## BaCu2Sb2 [P4/nmm], r2SCAN structure
DFT-r2SCAN results
resistivity–mean free path product for transport along a, constant-λ approximation: 15.0 ×10⁻¹⁶ Ω m²
(ρ₀λ)_c, constant mean free path: 56.8 ×10⁻¹⁶ Ω m²
ρ_0λ from the directionally averaged conductivity in the constant-mean-free-path approximation: 19.8 ×10⁻¹⁶ Ω m²

## otherwise clean Si(001)-2×1, calculated in a cell of four dimers, reaction H* + H* → H2(g) (recombinative desorption) at neighbouring atoms of two dimers in one row (Si-H and Si-H), periodic surface cell, 1.18 nm²
r2SCAN+rVV10 results
remark: a bare dimer is flat rather than buckled in some state; an unconfirmed saddle
d(H–H) at the TS (bond formed): 0.82 Å
TS bond length of the shorter of the two Si–H bonds that are cleaved: 2.19 Å
TS bond length of the longer of the two Si–H bonds that are cleaved: 2.20 Å
lower bound on the imaginary vibrational wavenumber of the transition state: 197 1/cm

## diamond (carbon), substitutional Ge atom complexed with a substitutional O atom (GeC–OC), charge -2, atom: C with 3 C at 1.45 to 1.54 Å and 1 Ge at 2.21 Å, 2.0 Å from the defect
r2SCAN ΔSCF results
remark: such values missed their lab check
C 1s core-electron binding energy shift (ΔCEBE) relative to the pristine lattice: -4.58 eV
initial-state C 1s binding-energy shift with respect to the pristine crystal: -4.21 eV
final-state relaxation contribution to the C 1s BE shift from the perfect-lattice value: -0.37 eV

## CaPd2As2 [I4/mmm], r2SCAN structure
LAK results
G/A (ballistic) across (001): 0.611 ×10¹⁵ S/m²
G/A (ballistic) across (100): 0.464 ×10¹⁵ S/m²
G/A (ballistic) across (110): 0.472 ×10¹⁵ S/m²
G/A (ballistic) across (101): 0.491 ×10¹⁵ S/m²
G/A (ballistic) across (111): 0.479 ×10¹⁵ S/m²

## RhAl (rhodium aluminide) [Pm-3m, no. 221], unsupported (110) film with a thickness of 0.21 nm, made, 1 monolayer
RPBE on rescaled r2SCAN geometries results
remark: this method missed its lab check on elements' work functions
workfunction ϕ: 4.88 eV

## biaxially strained (−1.5%) clean Si(001)-(2×1), neutral Ge atom on Si's site, periodic surface cell, 2.29 nm²
r2SCAN+rVV10 results
remark: this method missed its lab check
segregation energy from layer 9 to layer 6, negative if favorable: 0.00 eV

## F-for-O substitution in amorphous In-Ga oxide with 1 In to every 1 Ga, at an O site with original Ga–O bond lengths of 1.85, 1.88 and 2.04 Å
HSE06 (relaxed in HSE06) results
remark: a learned potential made the glass; not checked against measurements; one site in one model; includes a lasting rearrangement of the glass
E_CBM - E(+1/-1): -1.33 eV

## vacuum-separated Hf0.5Zr0.5O2 (100) slab containing 6 cation planes and constructed from the nonpolar orthorhombic structure (space group Pbcn), indexed using lattice parameters 4.9, 5.7 and 5.2 Å, alternating planes of hafnium and zirconium, uptake of 1 H2O per 30 Å² cell on each face
one-shot HSE06 on r2SCAN+rVV10 orbitals and geometries results
remark: not checked against measurements
energy with respect to the bulk monoclinic (P21/c) phase and isolated H2O at 0 K: 365.8 meV per cation
relative energy of the parent bulk polymorph, referenced to bulk monoclinic P21/c: 82.2 meV per cation

## the reaction CHNH* → CH* + NH* on Al/Co-terminated CoAl(110)
r2SCAN+rVV10//rev-vdW-DF2 results
remark: not checked against measurements; the slab's lower magnetic state isn't used
reaction energy at infinite separation of the adsorbed species: -0.29 eV

## 4H-carborundum [P6_3mc, no. 186], B-for-Si substitution complexed with an interstitial H atom (B_{Si}–H_{i}), 4H polytype, charge -1, spin 1/2, on the hexagonal site of Si, about C3v symmetry, nucleus: Si with 4 C at 1.87 to 1.91 Å, 2.55 Å from the atom with the most spin, mean of 3 alike
PBEsol on HSE06 geometries results
remark: the isotropic part lacks core polarization
²⁹Si a_iso: -27.1 MHz
axial component b of the ²⁹Si hyperfine tensor (A∥ = a + 2b): -1.76 MHz

## NiI2 on Al/Ni-terminated NiAl(110)
detailed balance with unit sticking on optB88-vdW//rev-vdW-DF2 results
remark: the same calculation in rev-vdW-DF2 missed its lab check on binding energies
log10 of the desorption rate constant in s⁻¹ at 200 °C: -19.3
log10 of the desorption rate constant in s⁻¹ at 300 °C: -12.9
log10 of the desorption rate constant in s⁻¹ at 400 °C: -8.4

## β-ZrF4(-111) slab, reaction Zr* + 4 F* + C2H6(g) → Zr vacancy + ZrF3(C2H5)(g) + HF(g) at a top Zr atom (originally bonded to 6 F), 1.80 nm^2 surface supercell
r2SCAN+rVV10 results
remark: this method missed its lab check on which materials etch
overall ΔE per removed atom: 5.18 eV

## gaseous AlH(SiH3)⁻, anion of: hydrido(silyl)aluminium
ωB97M-V//ωB97X-D3(BJ) results
spin multiplicity of the lowest electronic state: 1

## InGaZnO4 (space group R3m) with 4% Hf substitution on the Ga sublattice (4.9×10²⁰ cm⁻³), crystalline, separate Ga and Zn layers, periodic dopants (q = 0), undoped r2SCAN cell, w/o SOC
LAK on r2SCAN geometries results
remark: not checked against measurements
Fermi level relative to the conduction band minimum: 0.749 eV

## MoP (molybdenum monophosphide) [P-6m2, no. 187], unsupported (0001) film with a thickness of 1.75 nm, made, 11 atomic layers, P-terminated on both sides, T = 300 K, transport along [1-100]
RPBE on rescaled r2SCAN geometries results
remark: not checked against measurements
ballistic conductance per width G/W at -0.2 eV relative to the Fermi level: 8.94 G₀/nm
ballistic conductance per width G/W at -0.1 eV relative to the Fermi level: 9.53 G₀/nm
ballistic conductance per width G/W at +0.1 eV relative to the Fermi level: 14.0 G₀/nm
ballistic conductance per width G/W at +0.2 eV relative to the Fermi level: 12.6 G₀/nm

## monoclinic HfO2(-111) hydroxylated to 2.3 bridged and 2.3 terminal OH groups/nm², O atom (in C5H9O2; bonded to C, and to Hf of the surface; one of 2 alike) of reacted tBuCOOH (split into C5H9O2 (on Hf) and H (on O)), at a coverage of 0.76/nm²
r2SCAN on r2SCAN+rVV10 geometries results
remark: other products may be lower
Q_Bader of O (ground state): -1.25 e
Q_Bader of O (final state, incl. core-hole charge): -0.73 e
Bader electrons gained by the adsorbate upon core-hole creation (overestimates the charge transfer): 0.19

## MoO2Cl2(ads) → MoOCl2(ads) + O(ads) on tetragonal MoSi2(112) (Si termination, Si precoverage 16.9 nm⁻²), cell cross-section 1.24 nm^2
optB88-vdW//rev-vdW-DF2 results
remark: the same calculation in rev-vdW-DF2 missed its lab check on clean surfaces' barriers; the surface itself rearranges; the layer rearranges into a lower form than its reference; the layer has a lower arrangement that the search missed; the saddle has no imaginary mode on a rigid slab; counts from the reactant's rearranged layer; the top may be too high, as its layer is in a higher form than the reactant's; the saddle is mainly another motion than the bond's breaking; further bonds break past the saddle
energy barrier for the surface reaction from the adsorbed initial state: 0.26 eV

## CH2CCHCCH* → CH2CCHC* + CH* on Ni/Si-terminated NiSi(111)
optB88-vdW//rev-vdW-DF2 results
remark: not checked against measurements
reaction energy at infinite separation of the adsorbed species: 0.55 eV

## t-HfO2:Gd (P42/nmc) with 6.25% Gd on the cation sublattice and 1.56% charge-compensating V_O on the O sublattice, polar-phase (001) in-plane lattice, ε_∥ = -1%, this phase in its lowest-energy epitaxial orientation, single quasirandom Hf30Gd2O63 supercell
DFT (LDA) results
remark: the same calculation in r2SCAN+rVV10 missed its lab check; functionals disagree widely
average low-frequency dielectric constant at constant strain: 43.6
out-of-plane static permittivity at fixed strain, fourfold axis in plane: 54.9
minimum principal value of the static relative permittivity tensor at fixed strain: 21.0
intermediate principal static κ at fixed strain: 45.1
largest principal static dielectric constant at fixed strain: 64.8

## SiCl(AsH3)⁺ formation from gaseous SiCl2(AsH3)⁺ by neutral loss of Cl
ωB97M-V//ωB97X-D3(BJ) results
remark: not checked against measurements
energy change on dissociation at 0 K: 2.73 eV

## the gas-phase ligand exchange MoF6 + Zn(C2H5)2 → Mo(C2H5)F5 + Zn(C2H5)F
transition-state theory with Eckart tunneling on ωB97M-V//ωB97X-D3(BJ) results
remark: not checked against measurements
base-10 logarithm of the high-pressure-limit probability of reaction per collision at 100 °C: -11.3
base-10 logarithm of the high-pressure-limit probability of reaction per collision at 200 °C: -10.2
base-10 logarithm of the high-pressure-limit probability of reaction per collision at 300 °C: -9.4
base-10 logarithm of the high-pressure-limit probability of reaction per collision at 400 °C: -8.9

## Al(CF3)Cl⁻(g) → Al(CF3)(g) + Cl⁻(g)
ωB97M-V//ωB97X-D3(BJ) results
remark: not checked against measurements
energy change on dissociation at 0 K: 2.19 eV

## RuSi (ruthenium monosilicide) [Pm-3m, no. 221], substitutional Si on the Ru sublattice paired with a single Ru vacancy
DFT-PBEsol results
remark: the same calculation in r2SCAN missed its lab check on diffusion in compounds; may depend on the cell's size
effective formation energy at 300 °C and exact stoichiometry: 3.71 eV

## clean (110) facet of Mo, reaction MoCl5 → MoCl4* + Cl* at a full inhibitor layer of diethyl disulfide (bound by Et2S2 → 2 C2H5S*; 2.6 per nm²), less one molecule per cell,, simulation cell cross-section 1.54 nm²
rev-vdW-DF2//r2SCAN+rVV10 results
remark: not checked against measurements; the inhibitors move aside, over an unknown barrier
reaction energy from the separated reactants to the adsorbed products: -6.25 eV